Computed values

compound; space group; method; remark; alloy formation enthalpy from the Imm2 parent compounds Al3As2Sb and Ga3As2Sb [meV per atom]
AlGa5As4Sb2; P1; WC; doubtful: it includes the strain energy of another functional's geometry; -0.495
Al3Ga3As4Sb2; Cm; WC; doubtful: it includes the strain energy of another functional's geometry; 3.041